## o-SiP, Si vacancy, 4a site at x = 0, y = 0.2, z = 0.44, growth conditions giving the lowest defect formation energy
r2SCAN+rVV10 with HSE06 band edges results
remark: further charges may be stable
formation energy with the Fermi level at midgap: 2.20 eV